Calculated properties

Q: What does r2SCAN give for arsenopyrite-type RuSbTe (element: Sb)?
A: The range of the isomer shifts of ¹²¹Sb's sites is 0.00 mm/s and the quadrupole coupling of ¹²¹Sb is 14.13 mm/s.